Computed values

rev-vdW-DF2//r2SCAN+rVV10 run on hydroxyl-terminated β-Ga₂O₃(010), 5.8 terminal OH and 5.8 bridging OH per nm², reaction O-GaMe2* + O → O-GaOMe* + Me (ligand's substitution by a radical; following O-H* + GaMe3 → O-GaMe2* + CH4; the grafted Ga is bonded to one O and one OH of the surface), surface supercell of 1.37 nm² (remark: not checked against measurements) finished: adsorption energy before reaction (negative if bound) = -0.68 eV, reaction energy (from the separated reactants to the separated products) = -1.82 eV
HSE06-D3(BJ)//r2SCAN+rVV10 run on bare α-quartz SiO2(0001), closed by siloxane bridges, reaction ZrCl4 → ZrCl3* + Cl* (dissociative adsorption), 1.44 nm² cell (remark: not checked against measurements) finished: adsorption energy before reaction (negative if bound) = -0.57 eV, reaction energy (from the separated reactants to the product, at the best site found) = 2.81 eV
HSE06-D3(BJ)//r2SCAN+rVV10 run on Ge(001)-(2×1):Cl, reaction SiH4(g) + Cl* → SiH3* + HCl(g) (exchange with a surface group; the two bonds swap partners) at a surface Sn atom next to Ge, surface supercell of 2.56 nm² (remark: not checked against measurements) finished: adsorption energy before reaction (negative if bound) = -0.23 eV, reaction energy (from the separated reactants to the separated products) = 0.09 eV, reaction energy (from the separated reactants to the adsorbed products, before desorption) = -0.02 eV, desorption energy of the gaseous product = 0.12 eV
r2SCAN+rVV10 run on otherwise clean InAs(001)-β2(2×4) surface, reaction AsH3(g) + CH3* → AsH2* + CH4(g) (exchange with a surface group; the molecule's H atom bonds to the surface group's C atom, and the rest of the molecule stays on the surface) at a surface In atom at the trench's edge, neighbouring As site occupied by H, cell area 2.96 nm² (remark: not checked against measurements) finished: adsorption energy before reaction (negative if bound) = -0.60 eV, reaction energy (from the separated reactants to the separated products) = -0.74 eV, reaction energy (from the separated reactants to the separated products, at the best site found) = -1.17 eV, reaction energy (from the separated reactants to the adsorbed products, before desorption) = -0.97 eV, desorption energy of the gaseous product = 0.23 eV